Calculated properties

RhNiCuAl3 (P4mm) by PET-OMat-S (machine-learned potential) => single-crystal elastic constant C44 103.2 GPa, polycrystalline Poisson's ratio ν (Hill average) 0.298, polycrystalline longitudinal sound velocity 6.108 km/s, transverse wave speed cT in a polycrystalline solid 3.277 km/s, Debye temperature derived from elastic moduli 463.9 K